zircon (ZrSiO4), P–vacancy complex (P(Si)–V(Si)), charge 0, Cs symmetry, local vibrational mode: the highest of 2, mainly a stretch of O-O
functional: PBEsol at r2SCAN's lattice
remark: its lab check passed, but had no case like this
harmonic wavenumber: 1219 cm^-1

β-Si3N4(0001) with 6.0 NH2 and 6.0 NH per nm², band of the rock of NH2 bonded to Si (the lower in wavenumber of 2 such; one mode per cell) at the reacting site after the step Ru(chd)(CO)3 → Ru(chd)(CO)2* + CO (chd = 1,3-cyclohexadiene), 1.5 nm² cell
functional: DFT (PBEsol)
remark: such values missed their lab check in r2SCAN+rVV10; the product may have lower forms
harmonic wavenumber: 831 cm^-1